PBE predicts that SnGe3Si2N8 in Pm (remark: doubtful) has a hole mass (harmonic mean over directions) of 1.688 m_e. PBEsol predicts that rhombohedral ZnSiN<sub>2</sub> in R3m (under biaxial strain of +1.5% in the (10-10) plane) has a lattice constant c of 15.71 Å, a density of 4.726 g/cm³, a mean distance to the nearest neighbour of 1.785 Å, a shortest distance from N to its first shell of neighbours of 1.665 Å, a longest distance from N to its first shell of neighbours of 2.128 Å and a strain normal to the (10-10) plane of -1.039 %. LDA (VWN) gives orthorhombic PdPtSi<sub>2</sub> in Pmc2<sub>1</sub> a density of states within about 0.2 eV of the Fermi level of 0.276 states/eV per atom. r2SCAN predicts that C36 Co<sub>2</sub>Nb in P6<sub>3</sub>/mmc (uniaxial strain ∥ [1-100]: +2.4%) has a lattice constant a of 4.795 Å, a lattice constant c of 15.31 Å, a density of 9.331 g/cm³, a mean distance to the nearest neighbour of 2.475 Å, a shortest distance from Co to its first shell of neighbours of 2.316 Å and a longest distance from Co to its first shell of neighbours of 2.420 Å. Experiment gives unstrained Co2Nb (C36, P63/mmc) a = 4.74, c = 15.46 Å.